Simulation summary

We ran DFT-PBEsol on the (111) Mn₂Rh₆B surface (Fm3̄m, no. 225) (film thickness 4.5 Å) and found that its magnetic moment is 0.73 μB per atom.